Simulation summary

According to r²SCAN+rVV10, the reaction [C2H3O2]* + Ru(tmm)(CO)3 → [C2H3O2]Ru(tmm)(CO)2* + CO (Ru(tmm)(CO)3 = tricarbonyl(trimethylenemethane)ruthenium) at a full inhibitor layer of acetic acid (bound by AcOH → C2H3O2* + H*; 3.2 per nm²), less one molecule per cell, on clean (001) surface of C54-TiSi2 (lateral cell area: 1.57 nm²) (remark: an unconfirmed saddle; the slab has a lower form) has a net Bader charge of the reacting O atom at the TS of -1.22 e, a net Bader charge of the reacting Ru atom at the TS of 0.88 e and a net Bader charge of the reacting C atom at the TS of 0.70 e.
According to r²SCAN+rVV10, the reaction O-[C3H9Si]* + Ru(EtCp)(dmpd) → O-Ru(EtCp)* + [C3H9Si]dmpd (Ru(EtCp)(dmpd) = (2,4-dimethylpentadienyl)(ethylcyclopentadienyl)ruthenium) at a full inhibitor layer of (dimethylamino)trimethylsilane (bound by SiMe3(NMe2) + H* → SiC3H9* + C2H7N; 0.7 per nm²) on methylated amorphous SiO2 (a model of SiOCH), with 2.8 Si-CH3 and 1.4 OH per nm² (1.45 nm² cell) (remark: one patch of a glass that a learned potential made; the slab may have a lower form) has a net Bader charge of the reacting O atom at the TS of -1.62 e, a net Bader charge of the reacting Si atom at the TS of 2.88 e, a net Bader charge of the reacting Ru atom at the TS of 0.75 e and a net Bader charge of the reacting C atom at the TS of -0.24 e.
At the r²SCAN+rVV10 level, the reaction Mo(CO)6 → Mo(CO)5* + CO at a full inhibitor layer of ethanol (bound by EtOH + OH* → C2H5O* + H2O; 5.4 per nm²) on amorphous Al2O3 surface with an OH density of 7.2 nm⁻² (lateral cell area: 1.11 nm²) (remark: a surface atom is drawn up, over an unknown barrier; an unconfirmed saddle; one patch of a glass that a learned potential made; the slab has a lower form) shows a net Bader charge of the reacting O atom at the TS of -1.43 e, a net Bader charge of the reacting Mo atom at the TS of 1.43 e and a net Bader charge of the reacting C atom at the TS of 1.14 e.
According to r²SCAN+rVV10, the reaction O-H* + HfCp(NMe2)3 → O-Hf(C5H5)(NMe2)2* + HNMe2 (HfCp(NMe2)3 = (cyclopentadienyl)tris(dimethylamido)hafnium) at a full inhibitor layer of pyrrole (bound by pyrrole + OH* → C4H4N* + H2O; 3.3 per nm²) on amorphous HfO2 surface with an OH density of 6.7 nm⁻² (lateral cell area: 1.19 nm²) (remark: one patch of a glass that a learned potential made) has a net Bader charge of the reacting O atom at the TS of -1.24 e, a net Bader charge of the reacting H atom at the TS of 0.56 e, a net Bader charge of the reacting Hf atom at the TS of 2.37 e and a net Bader charge of the reacting N atom at the TS of -1.24 e.
At the r²SCAN+rVV10 level, the reaction H2O → OH* + H* (dissociative adsorption) on bare Mo(110) surface (1.12 nm² slab cell) shows a net Bader charge of the reacting O atom at the saddle point of -1.22 e and a net Bader charge of the reacting H atom at the saddle point of 0.22 e.
According to r²SCAN+rVV10, the reaction Ru(tmm)(CO)3 → Ru(tmm)(CO)2* + CO (Ru(tmm)(CO)3 = tricarbonyl(trimethylenemethane)ruthenium) at a full inhibitor layer of butylphosphonic acid (bound by BuPO3H2 + OH* → PC4H10O3* + H2O; 1.4 per nm²) on a-WO3 with 4.1 OH/nm² (W native oxide model) (lateral cell area: 1.46 nm²) (remark: an unconfirmed saddle; one patch of a glass that a learned potential made) has a net Bader charge of the reacting O atom at the TS of -1.14 e, a net Bader charge of the reacting Ru atom at the TS of 0.86 e and a net Bader charge of the reacting C atom at the TS of 1.15 e.
According to r²SCAN+rVV10, the reaction [C6H15O3Si]* + Ru(dmbd)(CO)3 → [C6H15O3Si]Ru(dmbd)(CO)2* + CO (Ru(dmbd)(CO)3 = tricarbonyl(2,3-dimethylbutadiene)ruthenium) at a full inhibitor layer of trimethoxy(propyl)silane (bound by Si(nPr)(OMe)3 → SiC6H15O3* + ½ H2; 1.9 per nm²) on pristine Ru(0001) (lateral cell area: 1.57 nm²) has a net Bader charge of the reacting O atom at the TS of -1.39 e, a net Bader charge of the reacting Ru atom at the TS of 0.81 e and a net Bader charge of the reacting C atom at the TS of 1.14 e.
At the r²SCAN+rVV10 level, the reaction O-H* + Ru(cymene)(chd) → O-Ru(chd)(cymene·H)* (Ru(cymene)(chd) = (1,3-cyclohexadiene)(p-cymene)ruthenium) on model native oxide of Cu: Cu2O(100), bridging OH coverage 5.6 per nm² (lateral cell area: 1.43 nm²) shows a net Bader charge of the reacting O atom at the TS of -1.11 e, a net Bader charge of the reacting H atom at the TS of 0.34 e, a net Bader charge of the reacting Ru atom at the TS of 0.77 e and a net Bader charge of the reacting C atom at the TS of -0.14 e.
According to r²SCAN+rVV10, the reaction Ru(tmm)(CO)3 → Ru(tmm)(CO)2* + CO (Ru(tmm)(CO)3 = tricarbonyl(trimethylenemethane)ruthenium) at a full inhibitor layer of aniline (bound by aniline + OH* → C6H6N* + H2O; 2.3 per nm²) on hydroxylated m-ZrO2(-111), bridging OH coverage 4.5 nm⁻² (lateral cell area: 1.33 nm²) has a net Bader charge of the reacting O atom at the TS of -1.34 e, a net Bader charge of the reacting Ru atom at the TS of 0.85 e and a net Bader charge of the reacting C atom at the TS of 0.97 e.
At the r²SCAN+rVV10 level, the reaction H2O(g) → OH* + H* (dissociative adsorption; OH goes to the Ga rest atom and H to the Ga adatom) at an adatom and the nearest rest atom (bare Ga and bare Ga) on clean GaN(0001)-2×2 with Ga adatoms (1.05 nm² cell) shows a net Bader charge of the reacting O atom at the saddle point of -1.18 e and a net Bader charge of the reacting H atom at the saddle point of 0.02 e.
According to r²SCAN+rVV10, the reaction [C4H7O]* + Ru(tmm)(CO)3 → [C4H7O]Ru(tmm)(CO)2* + CO (Ru(tmm)(CO)3 = tricarbonyl(trimethylenemethane)ruthenium) at a full inhibitor layer of butanal (bound by butanal → C4H7O* + ½ H2; 5.6 per nm²) on bare TiN(100) (1.78 nm² cell) (remark: an unconfirmed saddle) has a net Bader charge of the reacting O atom at the TS of -1.21 e, a net Bader charge of the reacting Ru atom at the TS of 0.91 e and a net Bader charge of the reacting C atom at the TS of 1.16 e.
According to r²SCAN+rVV10, the reaction O-H* + Hf(NEtMe)4 → O-Hf(NEtMe)3* + HNEtMe (first ligand exchange) on (010)-oriented β-Ga2O3 with a hydroxylated surface, 5.8 terminal and 5.8 bridge-bonded OH per nm² (1.37 nm² slab cell) has a net Bader charge of the reacting O atom at the saddle point of -1.33 e, a net Bader charge of the reacting H atom at the saddle point of 0.57 e, a net Bader charge of the reacting Hf atom at the saddle point of 2.46 e and a net Bader charge of the reacting N atom at the saddle point of -1.25 e.